Calculated properties

Compound; Symmetry; Case; Method; Remark; Result
GaAs(100)-(2×2) with As–As dimers on top, one H per dimer; -; etch step *Ga + *AsH + HF(g) + H2O(g) → *Ga-F + *AsH-H + H2O(g) (HF splitting its H-F bond over Ga and AsH, with H2O as the proton's relay), simulation cell with a 1.28 nm² cross-section parallel to the surface; transition-state theory on HSE06-D3(BJ)//r²SCAN+rVV10; not checked against measurements; "log10 of the rate constant of crossing the barrier in s⁻¹ (from the adsorbed state, 25 °C) -7.2; log10 of the rate constant of crossing the barrier in s⁻¹ (from the adsorbed state, 250 °C) 0.7; log10 of the rate constant of crossing the barrier in s⁻¹ (from the adsorbed state, 600 °C) 4.9"
H2* → 2 H* on aluminum/scandium-terminated Al3Sc(111) precovered with 8.6 chlorine atoms per square nanometre; -; 1.16 nm² of surface per periodic cell; optB88-vdW//rev-vdW-DF2; not checked against measurements; reaction energy (each species adsorbed separately) -0.51 eV
tetragonal Ti2N; #136; iridium replacing titanium, element-rich limits at μi = μi(pure element) or where a vacancy formation energy reaches zero, other compounds neglected; r²SCAN; not checked against measurements; "solution energy (Ti-rich, Ir from bulk Ir) 2.34 eV; solution energy (N-rich, Ir from bulk Ir) 0.14 eV"
AlAs:S (F-43m, N_S = 3.4×10²⁰ cm⁻³, 1.56% of As sites); -; without spin-orbit coupling, periodic arrangement of neutral dopant atoms, undoped bulk r2SCAN cell dimensions; HSE06 on r²SCAN geometries; not checked against measurements; "shift of the valence band edge on doping (aligned at the host's cores) -0.022 eV; spectral weight kept by the valence band edge 97 %; share of the valence band edge on S 0.3 %; shift of the conduction band edge on doping (aligned at the host's cores) -0.046 eV; spectral weight kept by the conduction band edge 98 %; share of the conduction band edge on S 2.1 %"
quartz (SiO2); #154; complex of an oxygen monovacancy and carbon replacing oxygen, net spin moment: 2 μB for charge 0, 1 μB for charge -1; DD-r²SCAN; the spin is unsure; "transition level above valence band (0/-1) 6.28 eV; transition level below conduction band (0/-1) 4.30 eV"
gaseous Ir(thd)(CO); -; name: carbonyl(2,2,6,6-tetramethyl-3,5-heptanedionato)iridium; G0W0@ωB97X-D3(BJ)//ωB97X-D3(BJ); not checked against measurements; "binding energy of occupied level 31 (counted from the highest, with levels of like energy grouped) 26.0 eV; binding energy of occupied level 32 (counted from the highest, with levels of like energy grouped) 31.9 eV; binding energy of occupied level 33 (counted from the highest, with levels of like energy grouped) 33.6 eV"
ZrHfO4; #7; gold replacing hafnium, net spin moment: 0 μB for charge -1, 1 μB for charge -2; HSE06; such values missed their lab check; "relaxation energy (charge -1, from the geometry of charge -2) 1.26 eV; Huang Rhys factor (charge -1, from the geometry of charge -2) 23; effective phonon energy (charge -1, along the -1/-2 configuration coordinate) 49 meV; relaxation energy (charge -2, from the geometry of charge -1) 1.34 eV; Huang Rhys factor (charge -2, from the geometry of charge -1) 27; effective phonon energy (charge -2, along the -1/-2 configuration coordinate) 44 meV"
pristine β-Si3N4(0001); -; "band of the antisymmetric C-H stretch of CH3 bonded to N (the 2nd highest in wavenumber of 3 such; one mode per cell) at the reacting site after the step SiMe3(NMe2) → SiMe3* + NMe2*, cell covering 1.5 square nanometres"; PBEsol; "not checked against measurements; the product may have lower forms; rough, from few k-points"; infrared intensity (per cell, summed over both in-plane directions) 15 km/mol
amorphous oxide with a metal composition of In:Ga:Zn = 1:4:1; -; "O atom (bonded to 3 Ga and 1 Zn; to 3 Ga without the defect; 3.95 Å from the defect) at an O vacancy holding two H (charge +2; as one H on metal and a hydroxyl; the missing O was bonded to 1 In, 1 Ga and 1 Zn; nearest metals Ga at 2.0 Å, In at 2.2 Å, Zn at 2.2 Å, Ga at 3.2 Å and Ga at 3.8 Å)"; r²SCAN; "such values missed their lab check; a learned potential made the glass"; "quadrupole coupling C_Q of ¹⁷O 3.80 MHz; field-gradient asymmetry η 0.54"
O-vacancy defect near the interface of an amorphous Al2O3 film on amorphous SiO2; -; 1.2 Å into the amorphous Al2O3 from interface 2, total charge +1, reaction: H in the O vacancy → the vacancy + H on a nearby anion; HISS; "one path at one site in one model; may include a change elsewhere in the stack; more than one step, with one saddle converged; not checked against measurements"; "forward barrier 2.85 eV; reverse barrier 1.48 eV"
4H-SiC; P63mc; Ga on Si's site next to Mg on Si's site, 4H polytype, charge 0, spin 3/2, on the hexagonal site of Si and the quasi-cubic site of Si, about Cs symmetry, nucleus: Ga with 4 C at 1.99 Å, part of the defect, 1.99 Å from the atom with the most spin; PBEsol on HSE06 geometries; -; "quadrupole coupling eQVzz/h of ⁶⁹Ga 7.17 MHz; net spin on the atom (in its Voronoi cell) 0.018 electrons"
the aqueous cleavage of the Si-Si bond of SiH(OH)-SiH2 in the ring SiH(OH)(SiH2)5 (a cluster model of amorphous silicon) by F⁻; -; 3 further explicit waters, etchant at 1 mol/L, associative path; ωB97M-V/C-PCM//B3LYP-D4; "this method missed its lab check; no saddle was found, so a constrained structure stands in for it"; Gibbs energy of the second transition state relative to the separated reactants (Si-Si breaks, 25 °C) 35.7 kJ/mol
amorphous oxide with a metal composition of In:Ga:Zn = 2:1:3; -; "O atom (of a hydroxyl; neighbours Zn at 2.00 Å (which has 4 O), In at 2.16 Å (6 O), In at 2.29 Å (5 O); H at 1.010 Å; 1.01 Å from the defect) at interstitial H (charge -1; as a hydroxyl; nearest metals Zn at 2.5 Å, Zn at 2.6 Å, Zn at 2.6 Å, Ga at 2.7 Å and In at 2.7 Å)"; r²SCAN; "not checked against measurements; a learned potential made the glass; it may ionize in a larger cell; metals trap two of the electrons, and in HSE06 such forms are almost never as stable as charge +1; without the cell's charged background, about 0.2 eV higher per unit of positive charge; with the core hole its sign may differ"; "initial-state O 1s binding-energy shift (relative to its element's mean in the defect-free film) -0.04 eV; initial-state O 1s binding-energy shift (relative to the same atom without the defect) -0.01 eV"
a shorted capacitor of polar (Pca21) HfO2 (111) between Ru(0001) electrodes; -; 6 cation planes thick, hcp Ru strained to fit the film, abrupt single-domain model, polarization counted from cubic fluorite, with 1/2 O removed and 1/2 F added for each outermost cation at its top interface, polarized away from the top interface, planes counted from the interface that the polarization points away from; r²SCAN+rVV10; not checked against measurements; "out-of-plane polar cation-anion offset in cation plane 2 0.18 Å; out-of-plane polar cation-anion offset in cation plane 3 0.19 Å; out-of-plane polar cation-anion offset in cation plane 4 0.19 Å; out-of-plane polar cation-anion offset in cation plane 5 0.18 Å; out-of-plane polar cation-anion offset in cation plane 6 0.24 Å"
the reaction Rh(CH2CHCH2)* → Rh(CH2CHCH)* + H* on Rh(100); -; -; harmonic transition-state theory on optB88-vdW//rev-vdW-DF2; the same calculation in rev-vdW-DF2 missed its lab check on barriers; "log10 of the forward rate constant in s⁻¹ (200 °C) 9.3; log10 of the forward rate constant in s⁻¹ (300 °C) 9.9; log10 of the forward rate constant in s⁻¹ (400 °C) 10.4; log10 of the backward rate constant in s⁻¹ (300 °C, per site at unit coverages) 8.6"
breaking of the Si-O bond in a cluster model of SiO2, SiF3-OSiH3, on reaction with HF in the aqueous phase; -; 6 additional explicit H₂O, etchant at 1 mol L⁻¹, associative reaction path; PBE0-D3(BJ)/SMD//B3LYP-D4; "this method missed its lab check; in ωB97M-V/SMD it lies below a neighboring minimum, so is no barrier from that side"; Gibbs energy of the third transition state relative to the separated reactants (H transfer, 25 °C) 0.6 kJ/mol